[r2SCAN+U] Cu2O8Pd3 (Pmn21): calculated bandgap energy = 0.6 eV
[TASK] AsCa4S4Y (Immm): calculated bandgap energy = 1.1 eV